Computed values

When the Si adatom on Si-terminated fluorite CoSi2(311) (ideal cut, lowest-energy termination) is calculated with DFT (PBEsol) (remark: the same calculation in r2SCAN missed its lab check on pure metals' adatoms; this ideal face wouldn't be stable in equilibrium), the migration barrier parallel to [0$\bar{1}$1] is 0.72 eV and the migration energy barrier transverse to [0$\bar{1}$1] is 0.85 eV.
When V$_\text{O}$-mediated S$_\text{O}$ diffusion in β-Ga$_2$O$_3$ (C2/m, #12) (path: the lowest for long-range travel along one line, charge +2) is calculated with r2SCAN meta-GGA (remark: not checked against measurements), the migration energy barrier is 1.99 eV, the migration volume ΔV$_m$ = ∂E$_m$/∂P is -5.8 Å3, the biaxial strain sensitivity of the activation energy for migration, (001) plane, tension positive is 192 meV/% and the strain sensitivity of the diffusion (migration) barrier, ∂E$_m$/∂ε, uniaxial stress along [100], tension positive is 179 meV/%.
When diffusion of the interstitial H along the Σ9 (221)[1-10] symmetric tilt grain boundary in diamond-cubic Si (charge +1) is calculated with r2SCAN meta-GGA (remark: not checked against measurements; no finite-size charge correction), the E$_m$ along [1$\bar{1}$0] is 0.69 eV, the E$_m$ along [11$\bar{4}$] is 0.82 eV and the migration barrier along the easiest direction, referenced to bulk is 0.21 eV.
We ran DFT (PBEsol) on the Al$_\text{i}$ defect in Al$_3$Zr (Pm$\bar{3}$m, #221) (remark: the same calculation in r2SCAN missed its lab check on diffusion in compounds) and found that its migration energy barrier is 0.09 eV and its Q (formation plus migration), stoichiometric crystal at 300 °C is 3.58 eV.